r²SCAN run on orthorhombic CaFeO3 (space group #62), (100) surface plane, 5.3 Å thick finished: largest spin moment on one atom = 3.002 μB
r²SCAN run on Hf2Ti2CN3 (space group P4/mmm), O substituting for C, 1 in 4 finished: substitution energy = -3.61 eV
r²SCAN+rVV10 run on monoclinic ZrSi2 (space group #15), Ni atom occupying a Si lattice site (next to 2 Si and 6 Zr), 1-in-20 replacement finished: substitution energy = 0.34 eV
HSE run on rhombohedral ordered GaP0.2As0.6Sb0.2 (space group #160), (11-20) surface plane, 4.0 Å thick finished: ionization potential = 5.65 eV
GGA-PBEsol run on YbAuIn2 (space group Cmcm), (001) surface, 11.3 Å film (remark: doubtful) finished: density of states within about 0.2 eV of the Fermi level = 1.457 states/eV per atom
r²SCAN+rVV10 run on tetragonal La3Cu4Al4 (space group #121), Co atom occupying a Cu lattice site, 1-in-12 replacement finished: density of states within about 0.4 eV of the Fermi level = 0.582 states/eV per atom
BEEF-vdW run on Si-III, substitutional Cr, 1-in-64 replacement (remark: doubtful: the moment doesn't fit the electron count, so bands are partly filled on this k-mesh) finished: net spin moment of the cell = 2.309 μB, largest spin moment on one atom = 2.519 μB
r²SCAN run on PtNi3GeSi3 (space group R3), Al substituting for Ge, 1 in 4 finished: substitution energy = -1.78 eV
HSE run on rhombohedral Ca4Zr3TaN8 (space group #166), O atom occupying a N lattice site (next to 3 Ca and 3 Zr), 1-in-16 replacement finished: density of states within about 0.4 eV of the Fermi level = 0.145 states/eV per atom
GGA-PBEsol run on CaLaPd4Ge2 (space group P-6m2), (11-20) surface, 10.9 Å film finished: surface energy = 1.18 J/m2
r²SCAN run on orthorhombic Ti6Co5Cu (space group #71), (001) surface plane, 18.8 Å thick (remark: doubtful) finished: density of states within about 0.2 eV of the Fermi level = 0.664 states/eV per atom, spin polarisation near the Fermi level = 27.99 %, largest spin moment on one atom = 1.443 μB
r²SCAN run on orthorhombic YSc2InN4 (space group #74) finished: lattice constant a = 6.552 Å, lattice constant b = 6.594 Å, lattice constant c = 9.315 Å
GGA-PBEsol run on tetragonal BaCrNiAs2 (space group #119), neutral As-site vacancy, 25-site supercell finished: density of states within about 0.4 eV of the Fermi level = 0.605 states/eV per atom, spin polarisation near the Fermi level = 27.43 %, net spin moment of the cell = 11.41 μB, largest spin moment on one atom = 2.954 μB
HSE run on K3WS4 (space group I-43m), (001) surface, 15.2 Å film finished: work function = 3.07 eV
r²SCAN run on hexagonal AcAt3 (space group #176) finished: formation energy = -1.89 eV/atom
GGA-PBEsol run on SrCo2C2 (space group I4/mmm), Mn substituting for Co, 1 in 10 finished: substitution energy = -0.36 eV